DFT results

PBE gives WO3 in Pm-3m, no. 221 a calculated E_g^dir of 1.692 eV. Measurements on WO3 (P21/c) find a smallest direct gap of 3.5 eV (direct optical gap, photoelectrochemical).
HSE06@PBE gives high-temperature clinoenstatite (MgSiO3) a calculated E_g^dir of 6.555 eV. As measured, MgSiO3 (enstatite, Pbca) has a band gap of 8.8 eV (300 K, normal-incidence specular reflectance).
LDA predicts that YInSc2Al2N6 in C2 (+1.6% uniaxial strain along [010]) has a calculated E_g^dir of 1.853 eV.
rVV10 gives AsP3 in Cm, no. 8 (remark: doubtful: the gap is so narrow that the bands may be crossed or inverted) a calculated E_g^dir of 0.079 eV.